With PBEsol, we obtain for Sc4InAl2GaN8 in No. 10 (+1% [010] uniaxial strain) a direction-averaged hole mass mh (harmonic mean) of 0.313 m_0, a strain energy per atom of 1.229 meV/atom and a uniaxial tensile stress (negative in compression) of 3.744 GPa.

With LDA, we obtain for CaSnO2 in No. 99 a direction-averaged hole mass mh (harmonic mean) of 1.046 m_0.

With r2SCAN, we obtain for Pb2Zn2S3Se in No. 156 (with the lattice vectors of Cd2Zn2S3Se) a direction-averaged hole mass mh (harmonic mean) of 0.946 m_0.

With optB88-vdW, we obtain for GeSi2O6 in No. 21 (+2% equibiaxial strain in (100)) (remark: doubtful) a direction-averaged hole mass mh (harmonic mean) of 2.748 m_0.

With r2SCAN+rVV10, we obtain for Rb3LiO2 in No. 224 a direction-averaged hole mass mh (harmonic mean) of 3.214 m_0.

With PBE, we obtain for Rb4P3Br3 in No. 8 (remark: doubtful) a direction-averaged hole mass mh (harmonic mean) of 3.040 m_0.

With LDA, we obtain for Li2NiH4 in I4/mmm (on the lattice of Li2PdH4) a direction-averaged hole mass mh (harmonic mean) of 2.510 m_0.

Calculations on BaCaHf2O6 in P4/mmm with PBE (remark: doubtful) yield a direction-averaged hole mass mh (harmonic mean) of 1.291 m_0.

Calculations on BaCaF4 in No. 166 with PBEsol yield a direction-averaged hole mass mh (harmonic mean) of 3.571 m_0.

Calculations on Ca2Mg4AsBi3 in No. 8 (+2.4% [001] uniaxial strain) with SCAN yield a direction-averaged hole mass mh (harmonic mean) of 0.115 m_0.

With rev-vdW-DF2, we obtain for tungsten(VI) dioxydibromide in No. 51 (+1% [100] uniaxial strain) a direction-averaged hole mass mh (harmonic mean) of 1.179 m_0, a strain energy per atom of 1.559 meV/atom and a uniaxial tensile stress (negative in compression) of 2.120 GPa.

With WC, we obtain for sodium aluminum hexafluoride in No. 225 (remark: doubtful) a direction-averaged hole mass mh (harmonic mean) of 3.284 m_0.